DFT results

The (10-11) surface of Y2Zr3Zn2 in R3m (ending in half a plane of Zr over Y) was studied in r2SCAN meta-GGA, where its work function equals 3.10 eV.
An Y–La defect pair (Y_{Zr}–La_{Zr}) in monoclinic ZrO2 was studied in HSE06 hybrid DFT (remark: the host may rearrange around La_Zr–Y_Zr(+2)), where its net spin moment (charge +2) equals 2 μB.
Within r²SCAN+rVV10 with HSE06 band edges, Al on Zn's site in Zn4TeSe3 in R3m (site 3a at 0 0 0, in the growth that favours it most) is found to have a formation energy with Fermi level in mid gap of 0.15 eV.
Within r²SCAN+U, a randomly mixed alloy of FeGaO3 in R-3c is found to have a mixing energy of 18.9 meV/atom, an interaction parameter of 0.189 eV per shared site, a net spin moment of 0.00 μB/atom, a density of 5.81 g/cm³ and a volume above Vegard's law of 0.4 %.
A substitutional Sm impurity at the Sr site (Sm_{Sr}) in Sr5Ge2N6 in C2/c (site 8f at 0.16 0.41 0.72, in equilibrium with the phases into which the crystal would decompose) was studied in r²SCAN with HSE06 band edges, where its formation energy with Fermi level at valence band top (charge +1) equals -0.97 eV and its formation energy with Fermi level at valence band top (charge 0) equals 1.53 eV.
A substitutional S impurity at the P site (S_{P}) in In4AsP3 in P-43m was studied in r²SCAN+rVV10 with HSE06 band edges (remark: further charges may be stable), where its transition level above valence band (+1/0) equals 1.14 eV and its transition level below conduction band (+1/0) equals 0.01 eV.
H at an interstitial site (H_{i}) in KAu(IO3)4 in C2 was studied in DD-RSH-CAM (remark: further charges may be stable), where its transition level above valence band (+1/0) equals 3.24 eV and its transition level below conduction band (+1/0) equals 1.82 eV.
Within HSE06 hybrid DFT, a substitutional Hf impurity at the Ta site (Hf_{Ta}) in anosovite-type Ta3N5 (site 4c at 0 0.2 0.25) is found to have a transition level above valence band (+3/-1) of 0.77 eV and a transition level below conduction band (+3/-1) of 1.47 eV.